rhombohedral Sc<sub>3</sub>Co<sub>4</sub>Hg in R-3m by DFT-PBEsol -> theoretical bandgap energy 0.00 eV